crystal	space group	system	theory	remark	result
amorphous In-Zn oxide (In:Zn = 2:1)	-	Zn atom (bonded to 4 O; 3.74 Å from the defect) at an O vacancy (charge +2; the missing O was bonded to 3 In; nearest metals In at 2.1 Å, In at 2.6 Å, In at 3.4 Å, In at 3.5 Å and In at 3.5 Å)	LAK on r2SCAN geometries	such values missed their lab check; a learned potential made the glass	quadrupole coupling C_Q of ⁶⁷Zn -19.2 MHz
gaseous InMe2(OH)	-	name: hydroxodimethylindium	ωB97X-D3(BJ)	-	In-C distance (center to ligand) 2.139 Å; In-O distance 2.006 Å; C-In-C angle 137 degrees; smallest C-In-O angle 110 degrees; largest C-In-O angle 114 degrees
amorphous Al2O3 with 7.2 OH per nm²	-	reaction O-H* + MoOCl4 → O-MoOCl3* + HCl at a full inhibitor layer of aniline (bound by aniline + OH* → C6H6N* + H2O; 4.5 per nm²), 1.11 nm² cell	optB88-vdW//r2SCAN+rVV10	not checked against measurements; one patch of a glass that a learned potential made; the slab has a lower form	reaction energy (from the separated reactants to the separated products) 1.97 eV
gaseous Mo(OSiH2OSiH2OH)(N(CH3)2)3	-	-	ωB97M-V//ωB97X-D3(BJ)	-	energy of the triplet relative to the singlet 21.9 kJ/mol
gas-phase reaction GaH3(NH2Me) → GaH3 + MeNH2	-	-	ωB97M(2)//PBE0-D3(BJ)	this method missed its lab check	bond dissociation enthalpy at 298 K 99.6 kJ/mol
the reaction H2* → 2 H* on Al/Ni-terminated NiAl(110)	-	-	RPBE//rev-vdW-DF2	not checked against measurements	reaction energy (each species adsorbed separately) -0.36 eV
amorphous SiO2 with 4.1 OH per nm²	-	reaction O-[C6H15Si]* + HfCp(NMe2)3 → O-Hf(C5H5)(NMe2)2* + [C6H15Si]NMe2 (HfCp(NMe2)3 = (cyclopentadienyl)tris(dimethylamido)hafnium) at a full inhibitor layer of butyl(dimethylamino)dimethylsilane (bound by SiMe2(nBu)(NMe2) + H* → SiC6H15* + C2H7N; 2.1 per nm²), less one molecule per cell,, 1.45 nm² cell, gas at 10 Pa	transition-state theory on optB88-vdW//r2SCAN+rVV10	not checked against measurements; from a constrained structure, not a true saddle; one patch of a glass that a learned potential made; the separated products may be too high; the slab has a lower form; with estimated vibrations	log10 of the net rate per site in s⁻¹, ignoring competing reactions (150 °C) -11.5; log10 of the net rate per site in s⁻¹, ignoring competing reactions (250 °C) -9.8; log10 of the net rate per site in s⁻¹, ignoring competing reactions (350 °C) -8.8
Ge	Fd-3m, No. 227	in uniaxial strain normal to (111), lateral lattice held	r2SCAN meta-GGA	-	distance between the Ge-Ge neighbours that the load stretches most (at 15% tensile strain) 2.790 Å; distance between the Ge-Ge neighbours that the load stretches most (at 18% tensile strain) 2.885 Å; distance between the Ge-Ge neighbours that the load stretches most (at 19.5% tensile strain) 2.934 Å; distance between the Ge-Ge neighbours that the load stretches most (at 21% tensile strain) 3.017 Å
gas-phase dissociation In(MeCp)Me⁻ (rearranged) → InMe⁻ + MeCp	-	-	ωB97M-V//ωB97X-D3(BJ)	not checked against measurements	dissociation energy at 0 K 2.73 eV
a-In-Zn-O (cation ratio In:Zn = 1:1)	-	O atom (neighbours Zn at 1.92 Å (which has 4 O), In at 2.18 Å (6 O), In at 2.23 Å (5 O), In at 2.38 Å (3 O); 3.76 Å from the defect) at an O vacancy (charge 0; the missing O was bonded to 2 In and 1 Zn; nearest metals In at 1.7 Å, Zn at 2.0 Å, In at 2.2 Å, In at 3.1 Å and Zn at 3.8 Å), 1 eV broadening, energy scale calibrated to ZnO's measured peak	LAK with a full core hole on r2SCAN geometries	not checked against measurements; a learned potential made the glass	peak cross-section of the O K-edge absorption (1st of 4 peaks) 1.03 Mb; peak cross-section of the O K-edge absorption (2nd of 4 peaks) 0.83 Mb; peak cross-section of the O K-edge absorption (3rd of 4 peaks) 0.59 Mb; peak cross-section of the O K-edge absorption (4th of 4 peaks) 0.51 Mb
intermediate in the aqueous cleavage of the Si-O bond of SiF2-O in the ring SiF2O(SiH2O)2 (a cluster model of strained SiO2) by OH⁻	-	3 further explicit waters, etchant at 1 mol/L, associative path; at this point: adduct	ωB97M-V/SMD//B3LYP-D4	-	Si-O Wiberg bond order (bond to the leaving group) 0.57; intrinsic atomic orbital charge on the central Si 1.95 e; intrinsic atomic orbital charge on the leaving O -1.04 e
4-formula-unit SrTiO3 perovskite supercell with 1 Hf substituted for Ti	-	(001) film at -2% biaxial strain, space group P4, pseudocubic axes a ≤ b	DFT-LDA	not checked against measurements; for one orientation of the dopants; omits the quantum motion that keeps real SrTiO3 non-polar; includes local shifts around the defects	mean polar displacement of Ti along a 0.000 Å; mean polar displacement of Ti along b 0.000 Å; mean polar displacement of Ti along c 0.089 Å
gaseous CrBr4	-	name: chromium tetrabromide	B2GP-PLYP-D3(BJ)//ωB97X-D3(BJ)	not checked against measurements; spin-contaminated	vertical electron affinity 3.02 eV; adiabatic electron affinity 3.62 eV
first intermediate in the aqueous oxidation of the Si-Si bond of Si(SiH3)F2-SiH3 (a cluster model of silicon) by HO2⁻	-	3 further explicit waters, etchant at 1 mol/L, multistep oxidation; at this point: adduct	ωB97M-V/SMD//B3LYP-D4	-	Si-Si Wiberg bond order (bond to the leaving group) 0.93; intrinsic atomic orbital charge on the central Si 1.16 e; intrinsic atomic orbital charge on the leaving Si 0.33 e; Si-O Wiberg bond order (new bond) 0.33
hydroxylated (-111) surface of monoclinic ZrO2, bearing 4.5 bridging OH groups per square nanometre	-	reaction O-H* + O-Hf(NMe2)3* → (O)2Hf(NMe2)2* + HNMe2 (later ligand exchange; following O-H* + Hf(NMe2)4 → O-Hf(NMe2)3* + HNMe2; the grafted Hf is bonded to two O of the surface), 1.33 nm² cell	transition-state theory on rev-vdW-DF2//r2SCAN+rVV10	r2SCAN+rVV10 missed its lab check on barriers; may be largely strain	log10 of the rate constant of crossing the barrier in s⁻¹ (100 °C) -0.3; log10 of the rate constant of crossing the barrier in s⁻¹ (200 °C) 2.5; log10 of the rate constant of crossing the barrier in s⁻¹ (300 °C) 4.3; log10 of the rate constant of crossing the barrier in s⁻¹ (400 °C) 5.6
GaAs (F-43m) with O on 3.12% of the As sites (6.9×10²⁰ cm⁻³)	-	periodic array of neutral dopants, at the undoped r2SCAN lattice, no spin-orbit coupling	r2SCAN meta-GGA	not checked against measurements; its carriers are neither clearly free nor bound	computed mean energy of the impurity band in the gap (above the valence band edge) 0.86 eV; computed bottom of the impurity band in the gap (above the valence band edge) 0.08 eV; computed top of the impurity band in the gap (above the valence band edge) 1.02 eV; filling of the impurity band in the gap 50 %; share on O of the impurity band in the gap 7 %; share on O's neighbors of the impurity band in the gap 33 %
adsorbate-free Ru(0001)	-	Br atom (bonded to Hf, and to Ru of the surface; one of 2 alike) of intact adsorbed HfBr4, coverage 0.99 per nm²	PBEsol ΔSCF on r2SCAN+rVV10 geometries	its lab check passed, but had no case like this	core-level Br 3d5/2 binding energy (from the Fermi level, calibrated to one measured line) 69.28 eV
Be + Sb system (two neutral atoms in free space)	-	lowest electronic state found, relative to the separate atoms	scalar-relativistic CCSD(T)	not checked against measurements	interaction energy (0.9 Å apart) 67.09 eV; interaction energy (1 Å apart) 44.57 eV; interaction energy (1.1 Å apart) 30.39 eV; interaction energy (1.2 Å apart) 21.01 eV; interaction energy (1.3 Å apart) 14.55 eV; interaction energy (1.4 Å apart) 10.01 eV
gas-phase ion-pair formation e⁻ + Ir(hfac)(C2H4) → Ir(C2H4)⁺ + hfac⁻ + e⁻	-	hfac: hexafluoroacetylacetonato	r2SCAN-D4//ωB97X-D3(BJ)	not checked against measurements	thermochemical threshold energy at 0 K 7.67 eV
W	Im-3m	Os on W's site	LAK + defect scattering theory	-	residual resistivity in the dilute limit 3.79 μΩ cm per at.%
gas-phase dissociative electron attachment e⁻ + Ni(vtms)(CO)2 → Ni(CO)2⁻ + SiMe3(vinyl)	-	vtms: vinyltrimethylsilane	ωB97M-V//ωB97X-D3(BJ)	not checked against measurements; the double hybrid and the other functionals disagree	thermochemical threshold energy at 0 K 1.01 eV
the gas-phase dissociation MoO2(NMe2)2⁻ → MoO(NMe2)2 + O⁻	-	-	ωB97M-V//ωB97X-D3(BJ)	not checked against measurements	dissociation energy at 0 K 6.11 eV
the transition state of the gas-phase reaction HfCp2Cl2 + HOSiH2OSiH2OH → Hf(OSiH2OSiH2OH)Cp2Cl + HCl	-	singlet path; path: proton relay through the neighboring OH; second reactant: a molecular model of a pair of neighbouring silanols; surface modeled: silica	ωB97X-D3(BJ)	-	magnitude of the imaginary frequency 528 cm-1; total Hirshfeld charge on the first reactant's atoms -0.03 e
Cu native-oxide surrogate, Cu2O(100) with 5.6 bridging OH per square nanometer	-	inhibitor layer of butylphosphonic acid (bound by BuPO3H2 + OH* → PC4H10O3* + H2O), 1.43 nm² cell	rev-vdW-DF2//r2SCAN+rVV10	r2SCAN+rVV10 missed its lab check on layers' densities and losses	saturation coverage (until sites run out or further molecules gain over 1.0 eV less than the first) 5.6 molecules per nm²